With harmonic transition-state theory on r2SCAN+rVV10//rev-vdW-DF2, we obtain for the reaction Rh(C2H4)2(Cp)* → Rh(C2H4)2* + (Cp)* on Rh(111) precovered with 1.3 (Cp) per nm² (1.57 nm² cell) (remark: the same calculation in rev-vdW-DF2 missed its lab check on clean surfaces' barriers; the path may rise further; only an estimate, as no saddle converged; the slab's lower magnetic state isn't used; may be too fast, as any rise to the separated fragments isn't counted) a log10 of the rate constant of the forward reaction in s⁻¹ at 200 °C of 7.6, a log10 of the rate constant of the forward reaction in s⁻¹ at 300 °C of 8.6 and a log10 of the rate constant of the forward reaction in s⁻¹ at 400 °C of 9.3.
Calculations on one Ar atom in non-crystalline Zr$_2$Al$_2$O$_7$ (static geometry at the minimum-energy site of one simulation cell, centre 1.25 Å from the closest atom of the guest-free glass, closest contact Ar···Al = 2.37 Å) with r2SCAN+rVV10 (remark: a learned potential made the glass; bonds of the glass change) yield an Ar Bader charge of -0.09 e, a Δr$_{max}$ of the host atoms of 1.47 Å, a strain energy E$_{strain}$ of the host glass of 1.00 eV and a host distortion energy retained after the gas is removed of 0.66 eV.
Calculations on the wet-etch step in which H$_3$PO$_4$ in water breaks the Ge-O bond of Ge(OH)$_3$-OSiH$_3$ (cluster model of the oxide formed on SiGe) (6 extra explicit H2O, [etchant] = 1 M, associative pathway) with LC-ωPBE-D3(BJ)/SMD//B3LYP-D4 (remark: this method missed its lab check) yield a ΔG(separated reactants → reactant complex) at 25 °C of 25.6 kJ/mol, a free energy of the Ge–O bond-forming transition state TS1 relative to the isolated reactants at 25 °C of 47.6 kJ/mol, a Gibbs energy change from the separated reactants to the first intermediate (adduct) at 25 °C of 29.3 kJ/mol, a Gibbs free energy of the second transition state (H transfer) relative to the separated reactants at 25 °C of 43.9 kJ/mol, a Gibbs free energy of the second intermediate (adduct) relative to the separated reactants at 25 °C of 42.3 kJ/mol and a Gibbs free energy of TS3 (Ge-O bond cleavage) relative to the separated reactants at 25 °C of 52.8 kJ/mol.
Calculations on Zn on Ga's site next to Zn on Ga's site in beta-Ga2O3 [C2/m] (charge -1, spin 1/2, on the Ga site with 4 O at a mean 1.84 Å and the Ga site with 4 O at a mean 1.84 Å, about Cs symmetry, nucleus: Ga with 6 O at 1.89 to 2.11 Å, 3.54 Å from the atom with the most spin) with PBEsol on HSE06 geometries yield a ⁶⁹Ga nuclear quadrupole coupling eQV_zz/h of -17.6 MHz and a Voronoi atomic spin population ρ of 0.000 electrons.
With PBE0-D3(BJ) on r2SCAN+rVV10 geometries, we obtain for one N2 molecule in non-crystalline Y$_2$Si$_2$O$_7$ (at one cell's bottleneck, in a ring of 2 Y, 3 Si and 5 O atoms, centred 1.74 Å from the nearest atom of the undisturbed glass, closest contact N to O 2.35 Å) (remark: not checked against measurements; a learned potential made the glass; bonds of the glass change; a lower path may be missing) an activation energy of permeability (peak of the lowest-barrier path across the glass, gas-phase reference) of 3.86 eV and a diffusion barrier (highest point on the lowest-barrier path through the glass, relative to the lowest-energy site) of 3.59 eV.
With transition-state theory with Eckart tunneling on PW6B95-D3(BJ)//ωB97X-D3(BJ), we obtain for the gas-phase protolysis MoCp2Cl2 + N2H4 → Mo(NH2NH)CpCl2 + CpH (remark: the same calculation in ωB97M-V missed its lab check on rates; needs a change of spin, so may be far slower; a far lower saddle may exist) a log10 of the HPL rate coefficient (cm³ molecule⁻¹ s⁻¹) on the triplet PES at 100 °C of -28.2, a log10 of the HPL rate coefficient (cm³ molecule⁻¹ s⁻¹) on the triplet PES at 200 °C of -25.3, a log10 of the HPL rate coefficient (cm³ molecule⁻¹ s⁻¹) on the triplet PES at 300 °C of -23.4 and a log10 of the HPL rate coefficient (cm³ molecule⁻¹ s⁻¹) on the triplet PES at 400 °C of -22.0.
With rev-vdW-DF2, we obtain for the reaction SiHCl$_3$* → SiHCl$_2$* + Cl* on Si-terminated IrSi(011) (axes b < a < c) precovered with 7.6 Si per nm² (lateral cell area: 1.57 nm²) (remark: the saddle is mainly another motion than the bond's breaking) a Si-Cl separation at the saddle point for the dissociating bond of 2.11 Å, an absolute value of the transition-state imaginary frequency, frozen slab of 83 cm⁻¹, a net adsorbate charge at the transition state from Bader analysis of -0.26 e and a ZPE correction to E$_a$,fwd of -0.01 eV.
Calculations on $\mathrm{F_{C}}$-$\mathrm{B_{Si}}$ in 4H-CSi (4H polytype, charge +1, spin 1/2, on the hexagonal site of Si and the quasi-cubic site of C, about C1 symmetry, nucleus: C with 4 Si at 1.88 to 1.89 Å, 4.59 Å from the atom with the most spin) with DD-PBE0 on HSE06 geometries (remark: this charge is never the stable one) yield an A$_{iso}$(¹³C) of 17.9 MHz, an anisotropic ¹³C HFC A$_{aniso}$ (A∥ = A$_{iso}$ + 2A_aniso) of 1.30 MHz and a Voronoi atomic spin population ρ of 0.014 electrons.
Calculations on $\mathrm{Ti_{Zr}}$-$\mathrm{Si_{Zr}}$ in monoclinic O$_2$Zr [P2$_1$/c] (charge +1, spin 1/2, about C1 symmetry, nucleus: O with 3 Zr at 2.03 to 2.21 Å, 2.79 Å from the atom with the most spin) with DD-PBE0 on HSE06 geometries (remark: a lower, rearranged state exists) yield an isotropic ¹⁷O hyperfine constant A$_{iso}$ of -4.19 MHz, an anisotropic part b of the ¹⁷O hyperfine interaction (A∥ = a$_{iso}$ + 2b) of -4.33 MHz, a nuclear quadrupole coupling constant of ¹⁷O of -0.53 MHz and a Voronoi atomic spin population ρ of 0.025 electrons.
With r2SCAN+rVV10, we obtain for the reaction Ni(CO)4 → Ni(CO)3* + CO (neutral ligand's displacement) on hydroxylated monoclinic HfO$_2$($\bar{1}$11) surface with terminal and bridging OH densities of 2.3 and 2.3 nm⁻², respectively (lateral cell area of 1.31 nm²) a d_Ni-O (new bond, final state) of 2.14 Å.
Calculations on the third transition state in the aqueous cleavage of the Si-O bond of Si(NH2)2(OH)-OSiH3 (a cluster model of silicon oxynitride) by HF with HCl (3 further explicit waters, etchant at 1 mol/L, its parts already together, associative path; at this point: 3 H transfers) with B3LYP-D4/C-PCM yield a r(Si–O_leaving) of 1.656 Å and an imaginary frequency magnitude of 582 cm⁻¹.
With r2SCAN on r2SCAN+rVV10 geometries, we obtain for an O atom (in C2H6InO; bonded to C and In; accepting an H bond from O) of the adsorbed product of the step O-InMe2* + H2O2 → O-InMe(OMe)* + H2O (earlier: InMe3 binds at O-H and loses Me as CH4) on bixbyite-phase In$_2$O$_3$(111) after hydroxylation, with 3.4 OH/nm² in bridging positions (areal coverage of 0.56 per square nanometer) (remark: the product may have lower forms) a Bader charge on O in the ground state of -1.21 e, a net Bader charge of the core-ionized oxygen atom, core-hole charge included of -0.71 e and a Bader electron gain ΔN of the adsorbate in response to core ionization (overestimates the transferred charge) of 0.19.
With r2SCAN meta-GGA, we obtain for a CuInP$_2$S$_6$-type AgGaP$_2$Se$_6$ monolayer (after relaxation of an initially polar structure) (remark: not checked against measurements; it has no polar well) a lattice constant a of 6.402 Å, a separation of the two outermost atomic planes of 3.42 Å and an electrostatic potential offset of the upper vacuum from the lower vacuum of -0.001 V.
With HSE06 ΔSCF on r2SCAN geometries, we obtain for an In atom (neighbours O at 2.11, 2.18, 2.22, 2.32 and 2.50 Å; H at 1.75 Å; nearest metal In at 3.17 Å; 1.75 Å from the defect) at interstitial H (charge -1; as H on metal; nearest metals In at 1.8 Å, In at 2.1 Å, In at 2.8 Å, Ga at 3.1 Å and In at 3.2 Å) in amorphous multicomponent oxide with In, Ga and Zn cations in a mole ratio of 2:1:1 (remark: not checked against measurements; a learned potential made the glass; usually not the lowest form at this charge; without the cell's charged background, about 0.2 eV higher per unit of positive charge) a XPS chemical shift ΔE$_b$ of the In 3d level relative to its mean in the defect-free film of -0.15 eV.
With harmonic transition-state theory on optB88-vdW//rev-vdW-DF2, we obtain for the dissociation of adsorbed Co(CH$_2$CHCH$_2$)(CO)$_3$ into adsorbed Co(CH$_2$CHCH$_2$)(CO)$_2$ and CO on the Co/Si-terminated CoSi(100) surface bearing 5.1 I atoms per nm² (lateral cell area: 1.56 nm²) (remark: the same calculation in rev-vdW-DF2 missed its lab check on clean surfaces' barriers; may be too fast, as any rise to the separated fragments isn't counted) a log10 of the rate constant of the forward reaction in s⁻¹ at 200 °C of -7.8, a log10 of the rate constant of the forward reaction in s⁻¹ at 300 °C of -4.6, a log10 of the rate constant of the forward reaction in s⁻¹ at 400 °C of -2.4 and a log10 of the reactive sticking probability at 300 °C, assuming no blocking by the layer of -17.5.
With PBE0-D3(BJ)//ωB97X-D3(BJ), we obtain for the gas-phase dissociative electron attachment e⁻ + Y(NEtMe)2(OH) → Y(NEtMe)(OH)⁻ + NEtMe (remark: not checked against measurements) a thermochemical threshold at 0 K of 2.70 eV.